Bi14Mo5O36 in C2 by r²SCAN => distance between the nearest molybdenum and oxygen atoms 1.75 Å, distance between the nearest bismuth and oxygen atoms 2.08 Å
Tl2HgSnSe4 in I-42m by r2SCAN+rVV10 => distance between the nearest tin and selenium atoms 2.55 Å, distance between the nearest mercury and selenium atoms 2.72 Å, distance between the nearest thallium and selenium atoms 3.37 Å
Sr2Ir3O8 in C2/m by r²SCAN => distance between the nearest iridium and oxygen atoms 1.98 Å, distance between the nearest strontium and oxygen atoms 2.43 Å
wurtzite AlP in P63mc by r²SCAN => distance between the nearest aluminum and phosphorus atoms 2.37 Å
Sn4S5 in I4/m by r2SCAN+rVV10 => distance between the nearest tin and sulfur atoms 2.69 Å
BaVO3 in Pm-3m by r2SCAN+U => distance between the nearest vanadium and oxygen atoms 1.97 Å, distance between the nearest barium and oxygen atoms 2.79 Å
Fe2SiO4 in Pnma by r2SCAN+U => distance between the nearest silicon and oxygen atoms 1.63 Å, distance between the nearest iron and oxygen atoms 2.06 Å
antiperovskite Tb3InN by r²SCAN => distance between the nearest terbium and nitrogen atoms 2.41 Å, distance between the nearest terbium and indium atoms 3.41 Å
Ag2GeS3 in Cc by r²SCAN => distance between the nearest germanium and sulfur atoms 2.17 Å, distance between the nearest silver and sulfur atoms 2.51 Å
BaYAgTe2Se in Cmcm by r2SCAN+rVV10 => distance between the nearest silver and selenium atoms 2.67 Å, distance between the nearest silver and tellurium atoms 2.77 Å, distance between the nearest yttrium and selenium atoms 2.94 Å, distance between the nearest barium and selenium atoms 3.30 Å
CdPt3O6 in Cmmm by r²SCAN => distance between the nearest platinum and oxygen atoms 1.99 Å, distance between the nearest cadmium and oxygen atoms 2.30 Å
Sc3TaO7 in Cmcm by r²SCAN => distance between the nearest tantalum and oxygen atoms 1.95 Å, distance between the nearest scandium and oxygen atoms 2.04 Å
InTe in P6_3/mmc by r2SCAN+rVV10 => In–In nearest-neighbor distance 2.78 Å, distance between the nearest indium and tellurium atoms 2.85 Å
InAsS3 in Pnma by r2SCAN+rVV10 => distance between the nearest arsenic and sulfur atoms 2.28 Å, distance between the nearest indium and sulfur atoms 2.54 Å
Mg2AlSbO6 in R3 by r²SCAN => distance between the nearest aluminum and oxygen atoms 1.88 Å, distance between the nearest antimony and oxygen atoms 1.96 Å, distance between the nearest magnesium and oxygen atoms 2.02 Å
Ag2S2O7 in P-1 by r²SCAN => distance between the nearest sulfur and oxygen atoms 1.44 Å, distance between the nearest silver and oxygen atoms 2.44 Å